DFT results

Calculations on one H2O molecule in amorphous phase of SiO2 (at one cell's bottleneck, in a ring of 8 Si and 8 O atoms, centred 2.16 Å from the nearest atom of the undisturbed glass, closest contact H to O 2.00 Å) with rev-vdW-DF2 on r²SCAN+rVV10 geometries (remark: the same calculation in r2SCAN+rVV10 missed its lab check on average over such films; a learned potential made the glass) yield a barrier to permeation (highest point of the easiest path through the glass, relative to the free gas) of 0.22 eV and a barrier to diffusion (highest point of the easiest path through the glass, relative to the lowest site) of 0.66 eV. Calculations on a full inhibitor layer of trimethylamine (bound by NMe3 → C3H8N* + ½ H2) on clean Mo(110) surface (1.54 nm² cell, 3.3 molecules per nm²) with optB88-vdW//r²SCAN+rVV10 (remark: r2SCAN+rVV10 missed its lab check on layers' densities and losses; its electronic state is in doubt) yield a mean reaction energy per molecule of -0.91 eV and a reaction energy of putting back the most weakly held molecule of -0.56 eV. With r²SCAN molecular dynamics, we obtain for the recoil ejection of F from the surface of Si0.5Ge0.5(100)-(2×1), with one H on each dimer atom, then modified (added HF: 4.9 per nm²) (kick along the outward normal to the F atom, which has 1 F-Si bond to the surface and is outermost, 1.22 nm² cell at 0 K) (remark: not checked against measurements) a threshold recoil energy of 7.72 eV and a ratio of the threshold recoil energy to the frozen-atom removal energy of 1.15. Calculations on an O atom (bonded to 2 In and 1 Ga at 1.89 to 2.22 Å) in low-density amorphous InGaZnO4 (5.24 g/cm³) (defect-free, quenched sample 1) with LAK on r²SCAN geometries (remark: such values missed their lab check; a learned potential made the glass) yield a quadrupole coupling C_Q of ¹⁷O of 5.01 MHz. Calculations on NEt3 adsorbed on hydroxylated anatase TiO2(001), with 4.7 terminal OH per nm² (coverage 0.78 per nm², reacted: C6H16N (with H from the surface, unbound)) with RPBE-D3//r²SCAN+rVV10 (remark: not checked against measurements; the real surface's reconstruction is left out; other products may be lower) yield a reactive adsorption energy from the gas (negative if exothermic) of -1.46 eV. With HSE06 ΔSCF on r²SCAN+rVV10 geometries, we obtain for a surface N atom (bonded to 3 H and Si; donating an H bond to Cl, donating an H bond to N; level with the adsorbate-free surface's top heavy atom) beside reacted HCl (split into Cl (with no bond to the surface) and H (on N)) on Si(100)-(2×1), with one NH2 and one H on each dimer, and every NH2 on the same side of the row (coverage 0.85 per nm²) (remark: other products may be lower) a core-level N 1s binding energy (from the vacuum level of the adsorbate-free surface, calibrated to one measured line) of 404.82 eV. With harmonic transition-state theory on RPBE//rev-vdW-DF2, we obtain for Al(C2H5)* + H* → C2H6* + Al* on RuAl(100) (Al termination) a log10 of the backward rate constant in s⁻¹ (300 °C, per site at unit coverages) of -3.1. With r²SCAN+rVV10, we obtain for a C atom (in CO; bonded to O, and to Ru of the surface) of reacted W(CO)6 (split into C5O5W (on Ru) and CO (on Ru)) on O(2×2)/Ru(0001) surface with hcp-site O at 1/4 ML coverage (coverage 0.99 per nm²) (remark: other products may be lower) a bond length C-O of 1.15 Å, a bond length C-Ru (to the surface) of 1.89 Å and a height above the adsorbate-free surface's top heavy atom of 0.8 Å. With HSE06 + transition-state theory with a kT/h prefactor, we obtain for an O₂Si-back-bonded Si dangling bond near the SiO2/Si(110) interface (1.4 Å into the amorphous SiO2 from interface 1, total charge 0, reaction: Si-H + HF → Si-F + H2) (remark: one path at one site in one model; not checked against measurements) a log10 of the zero-point-corrected forward rate per second (at 125 °C) of -5.0 and a log10 of the zero-point-corrected forward rate per second (at 400 °C) of 2.6. Calculations on a free-standing (-101) film of 8 cation layers cut from monoclinic (P21/c) HfO2 (with 3 HCl taken up on each face per 35 Å² cell) with r²SCAN+rVV10 (remark: not checked against measurements; some molecules are loosely bound and turn easily; sensitive to the arrangement of H) yield a magnitude of the difference between its faces' vacuum levels of 0.00 eV and a change in ionisation energy from the bare film (from the bulk band edge, mean of both faces) of 0.95 eV. With PBE0-D3(BJ)/SMD//B3LYP-D4, we obtain for HF-induced splitting of ScF2(H2O)-OSc(OH)2(H2O) (Sc2O3 model cluster) at its Sc–O bond with H3O⁺ as co-reactant under aqueous conditions (3 further explicit waters, etchant at 1 mol/L, its parts already together, a path on which the metal first binds the new group) (remark: this method missed its lab check; the change with temperature is unreliable; the metal has fewer neighbors than in many solids, so may react far more easily than its film; the metal may hold too few waters; ωB97M-V's barriers on metals are below measured ones; forms with a further bridge, which can be much lower, were left out) a log10 of the Eyring rate per bond in s⁻¹ (80 °C, 1 mol/L of preassociated etchant) of 7.0. With HSE06+rVV10 on r²SCAN+rVV10 geometries, we obtain for one Ag atom on free-standing pristine monolayer InSe (remark: the same calculation in r2SCAN+rVV10 missed its lab check; may not be converged) a binding energy (at its deepest site, against the free atom, positive if bound) of 0.76 eV and an energy relative to the free atom (at the transition state for passing through) of 0.12 eV. Calculations on the dissociation of cyclo[CH2CH2CH2CHCH2CH2CHCH]* into COD* and H* on the Ir(211) surface (cod: 1,5-cyclooctadiene) with r²SCAN+rVV10//rev-vdW-DF2 (remark: not checked against measurements) yield a reaction energy (each species adsorbed separately) of -0.83 eV. With optB88-vdW//rev-vdW-DF2, we obtain for SiHBr2(ads) → SiHBr(ads) + Br(ads) on Si-terminated C54-phase TiSi2(111) (remark: not checked against measurements) a reaction energy (each species adsorbed separately) of -0.11 eV. Calculations on H atom transfer from adsorbed CH3CCHCCH3 to the Al-terminated θ-CuAl2(001) surface, leaving CH3CCHCCH2* with optB88-vdW//rev-vdW-DF2 (remark: not checked against measurements) yield a reaction energy (each species adsorbed separately) of 0.07 eV. Calculations on an O vacancy (charge +1; the missing O was bonded to 2 In and 2 Zn; nearest metals Zn at 2.1 Å, Zn at 2.2 Å, In at 2.3 Å, In at 2.6 Å and Zn at 3.3 Å) in indium zinc oxide (amorphous, 1 In per 2 Zn) with DFT-HSE06 (remark: not checked against measurements; a learned potential made the glass; it may ionize in a larger cell) yield an energy relative to the mean of the two neighbouring charge states (positive if this form is never stable) of 1.25 eV. Calculations on the gas-phase dissociative electron attachment e⁻ + Co(SiCl3)(CO)2 → Co(SiCl3)(CO)⁻ + CO with ωB97M-V//ωB97X-D3(BJ) (remark: not checked against measurements; a ground state's spin is unsure) yield a thermochemical threshold energy at 0 K of -1.25 eV. With r²SCAN on r²SCAN+rVV10 geometries, we obtain for an F atom (bonded to Si; one of 2 alike) of intact adsorbed SiF4 on pristine NiAl(110) (coverage 1.08 per nm²) (remark: partly dissociated, with a bond stretched by over 18%) a Bader charge of F (ground state) of -0.84 e, a Bader charge of F (with the core hole, counting its charge) of -0.04 e and an adsorbate's gain of Bader electrons with the core hole (which overstates the charge transfer) of 0.57. With DFT-r2SCAN, we obtain for a Ga atom (with a share of the trapped electrons; neighbours O at 1.85, 1.90, 2.04 and 2.31 Å; nearest metal Ga at 2.46 Å; 1.59 Å from the defect) at an O vacancy (charge 0; the missing O was bonded to 3 Ga; nearest metals Ga at 1.5 Å, Ga at 1.6 Å, Ga at 2.2 Å, Ga at 3.5 Å and Ga at 3.9 Å) in indium gallium oxide (amorphous, 1 In per 5 Ga) (remark: a learned potential made the glass) a gain of s electrons in the atom's sphere (relative to the same atom without the defect) of 0.08. With CCSD(T)//ωB97X-D3(BJ), we obtain for the appearance of H⁺ from gaseous SiHBr3 under electron impact (co-products: SiBr3 + 2 e⁻) (remark: not checked against measurements) a thermochemical threshold energy at 0 K of 17.37 eV. With DFT-r2SCAN, we obtain for interstitial C at the coincidence interface of Al3Sc(111) with Si-terminated 3C-SiC(111) (one solute atom per 1.16 nm², matched at 4:13 surface cells, rotated by 13.9°, SiC strained by 4.1% and 4.1%) (remark: not checked against measurements; an idealized interface, with no sites tried inside the SiC) a segregation energy from an interstitial site in bulk Al3Sc (negative if bound) (most stable site) of -0.76 eV. With HSE06 on r²SCAN geometries, we obtain for an extra Sb atom in organosilicate low-k glass (SiCOH) with one methyl group bonded to each Si (charge -1, Fermi level at mid-gap, mean over cells' lowest sites) (remark: not checked against measurements; the glass is a bond-switching model) a solution energy (against a free Sb atom) of 1.44 eV. Calculations on gaseous MoO(OSi(OSiH3)3)(CH3)Br2 with ωB97X-D3(BJ) yield a dipole moment of 1.95 D. Calculations on a Hf atom (bonded to 6 O at 1.94 to 2.20 Å; 2.1 Å from the defect's centre; 1.2 Å into the monoclinic HfO2 from the interface) at an O vacancy with added 2 H (charge +4; 1.6 Å into the monoclinic HfO2 from the interface) in a stack of (001)-oriented monoclinic HfO2 on amorphous SiO2 with PBEsol ΔSCF on HSE06 geometries (remark: atoms' shifts narrowly missed their lab check; one small model of the interface; the passivant doesn't stay bonded at the defect; a final state kept from drawing electrons into an empty level; the frozen core made Hf's shifts 21% too large in test molecules) yield a core-level Hf 4f binding-energy shift (relative to the same atom without the defect) of 1.49 eV, an initial-state part of the Hf 4f shift (relative to the same atom without the defect) of 1.51 eV and a final-state (screening) part of the Hf 4f shift (relative to the same atom without the defect) of -0.02 eV.